When an N vacancy with added Cl near the interface of SiO2 on GaN(1-100) (0.5 Å into the GaN from interface 1) is calculated with HISS (remark: one site in one model; includes a wider rearrangement of the stack; its depth differs with its charge; the same calculation in HSE06 missed its lab check), the Fermi level position above the GaN VBM where the stable charge state changes between +2 and 0 is 2.82 eV.
When interstitial H near the HfO₂/GaN(0001) interface (1.2 Å into the GaN from interface 1, the Ga face, (0001), of GaN against HfO2, bonded to 1 N at charge +1, bonded to 1 Ga + 1 Hf at charge -1) is calculated with HISS (remark: one site in one model; a metastable level in HSE06; includes a wider rearrangement of the stack; the H stays a proton, with its electrons on the stack's own atoms; its depth differs with its charge; the same calculation in HSE06 missed its lab check), the Fermi level position above the GaN VBM where the stable charge state changes between 0 and -1 is 1.79 eV.
When Si on Ga's site with added H near the interface of Al2O3 on GaN(0001) (d = 0.9 Å into GaN, interface 1: Ga-polar GaN(0001)/Al₂O₃) is calculated with HISS (remark: one site in one model; one charge is only metastable; the passivant doesn't stay bonded at the defect; the same calculation in HSE06 missed its lab check), the Fermi level position above the GaN VBM where the stable charge state changes between +2 and +1 is 4.78 eV.
We ran r2SCAN meta-GGA on Ga replacing Si near the interface of Si₃N₄ on the polar GaN surfaces (GaN(0001)/a-Si₃N₄, Ga face, interface 1, 4.0 Å into a-Si₃N₄, site coordinated by 4 N) (remark: one site in one model; a metastable level in HSE06; the glass itself may hold the carrier; its rebonding leaves an atom further out short of a bond; involves a charge at which the stack's own anions bond to each other; the same calculation in HSE06 missed its lab check) and found that its Fermi level position above the GaN VBM where the stable charge state changes between +1 and 0 is 1.53 eV.